{"formula": "CuSb2", "sg": "No. 225", "xc": "r²SCAN+rVV10", "intraband plasma frequency for a-axis polarisation [eV]": 9.63, "plasma frequency along the b axis [eV]": 9.63, "plasma frequency for light polarized along c [eV]": 9.63, "maximum plasma frequency over all directions [eV]": 9.63}
{"formula": "Pb3MoO6", "sg": "No. 62", "case": "(210) facet", "xc": "r2SCAN meta-GGA", "surface formation energy [J/m2]": 0.31}